Calculated properties

Q: What does PBEsol ΔSCF on r2SCAN+rVV10 geometries give for a surface Si atom (bonded to 2 Si and 3 Ti, and to S of the adsorbate; 0.1 Å below the adsorbate-free surface's top heavy atom) beside reacted SF4 (split into S (on Si and Ti), 3 × F (on Ti) and F (on Si and Ti)) on bare TiSi₂ (001) substrate (C54 phase) (0.64 nm⁻² coverage) (remark: its lab check passed, but had no case like this; the thin slab distorts; the surface is metastable, as it has a lower form; other products may be lower)?
A: The Si 2p3/2 core-level binding energy relative to E_F (calibrated against one experimental peak) is 99.79 eV and the ΔE_B(Si 2p3/2) relative to the substrate line is 0.64 eV.

Q: What does HSE06 ΔSCF on r2SCAN+rVV10 geometries give for a Si atom (in F3Si; bonded to 3 F, and to Ge of the surface) of reacted SiF4 (split into F3Si (on Ge) and F (on Si)) on bare Si0.5Ge0.5(100), with buckled dimers (p(2×2)) (coverage 0.82 per nm²) (remark: its lab check passed, but had no case like this; one random arrangement of the alloy; other products may be lower)?
A: The Si 2p3/2 core-level binding energy (CLBE, from the surface's pre-adsorption vacuum level, aligned to one measured peak) is 107.89 eV and the ΔE_B(Si 2p3/2) relative to the substrate line is 3.66 eV.

Task: estimate the HSE06 ΔSCF on r2SCAN+rVV10 geometries result for a surface Si atom (bonded to 3 Si, and to C of the adsorbate; 1.2 Å below the adsorbate-free surface's top heavy atom) beside reacted acetic acid (inserted into a surface Si-Si bond) on bare Si(111), with adatoms and rest atoms (2×2) (coverage 0.65 per nm²) (remark: the real surface's full reconstruction is left out; other products may be lower).
Answer: Si 2p3/2 core-level binding energy (CLBE, from the surface's pre-adsorption vacuum level, aligned to one measured peak) 104.25 eV and ΔE_B(Si 2p3/2) relative to the substrate line 0.15 eV

Q: What does PBEsol ΔSCF on r2SCAN+rVV10 geometries give for a surface Si atom (bonded to 3 N, and to N of the adsorbate; 0.3 Å below the adsorbate-free surface's top heavy atom) beside intact adsorbed N2H4 on clean β-Si₃N₄(0001) surface (0.67 nm⁻² coverage) (remark: its lab check passed, but had no case like this; the surface is metastable, as it has a lower form)?
A: The Si 2p3/2 core-level binding energy (CLBE, from the surface's pre-adsorption vacuum level, aligned to one measured peak) is 106.74 eV and the ΔE_B(Si 2p3/2) relative to the substrate line is 0.02 eV.

Q: What does PBEsol ΔSCF on r2SCAN+rVV10 geometries give for a Si atom (in SiH3; bonded to 3 H, and to Ge of the surface) of the adsorbed product of the step SiH3(NiPr2) → SiH3* + NiPr2* on bare Ge(100), with buckled dimers (p(2×2)) (coverage 0.78 per nm²) (remark: its lab check passed, but had no case like this; the product may have lower forms)?
A: The Si 2p3/2 core-level binding energy (CLBE, from the surface's pre-adsorption vacuum level, aligned to one measured peak) is 104.71 eV.

Task: estimate the r2SCAN ΔSCF on r2SCAN+rVV10 geometries result for a surface Si atom (bonded to 3 Co and 3 Si, and to F of the adsorbate; 0.1 Å below the adsorbate-free surface's top heavy atom) beside intact adsorbed MoF6 on CoSi₂(111) (bare, Si-Co-Si termination) (0.91 nm⁻² coverage) (remark: its lab check passed, but had no case like this; partly dissociated, with a bond stretched by over 18%; at best metastable, as a reacted form is lower).
Answer: Si 2p3/2 core-level binding energy relative to E_F (calibrated against one experimental peak) 100.02 eV, ΔE_B(Si 2p3/2) relative to the substrate line 0.63 eV, initial-state component of the Si 2p3/2 binding energy shift with respect to the substrate line 0.60 eV and final-state relaxation term in BE(Si 2p3/2) − BE(substrate Si 2p3/2) 0.03 eV

Task: estimate the HSE06 ΔSCF on r2SCAN+rVV10 geometries result for a surface Si atom (bonded to 3 O, and to O of the adsorbate; 3.3 Å below the adsorbate-free surface's top heavy atom) beside adsorbed atomic O on amorphous SiO2 with 4.1 F per nm² (coverage 0.69 per nm²) (remark: its lab check passed, but had no case like this; one small patch, and a learned potential made the glass; the surface is metastable, as it has a lower form; a bond of the surface opens).
Answer: Si 2p3/2 core-level binding energy (CLBE, from the surface's pre-adsorption vacuum level, aligned to one measured peak) 109.41 eV and ΔE_B(Si 2p3/2) relative to the substrate line -0.16 eV

Task: estimate the r2SCAN ΔSCF on r2SCAN+rVV10 geometries result for a Si atom (bonded to 3 H and Si) of intact adsorbed Si2H6 on clean (-111) face of HfO₂ in the monoclinic phase (0.76 nm⁻² coverage) (remark: its lab check passed, but had no case like this; at best metastable, as a reacted form is lower).
Answer: Si 2p3/2 core-level binding energy (CLBE, from the surface's pre-adsorption vacuum level, aligned to one measured peak) 104.87 eV

Q: What does r2SCAN ΔSCF on r2SCAN+rVV10 geometries give for a Si atom (in SiH2; bonded to 2 H, and to 4 Mo of the surface) of reacted SiH3Cl (split into SiH2 (on Mo), H (on Mo) and Cl (on Mo)) on clean (110) surface of molybdenum (0.89 nm⁻² coverage) (remark: its lab check passed, but had no case like this; other products may be lower)?
A: The Si 2p3/2 core-level binding energy relative to E_F (calibrated against one experimental peak) is 99.10 eV.